First-principles data

At the PBE+D3(BJ) level, Mo2V2S5Se3 [P3m1] (+0.8% uniaxial strain along [1-100]) shows an average transverse strain of -0.152 %.